Calculated properties

[r²SCAN+rVV10 shifted to the HSE06 gap] Ca₃EuI₈ in No. 166: onset of direct absorption at 1 per μm = 3.31 eV, calculated onset above band gap = 0.07 eV, onset of direct absorption at 10 per μm = 6.70 eV, direct absorption at 589 nm = 0.00 per μm, efficiency of an ideal solar cell 0.5 μm thick by direct absorption = 2.1 %